Computed values

| formula | space group | functional | lowest optical-branch frequency at the BZ center (negative for an imaginary mode) [cm^-1] |
|---|---|---|---|
| TiMo3Ga2C2 | P3m1, #156 | SevenNet-l3i5 (machine-learned potential) | 60.15 |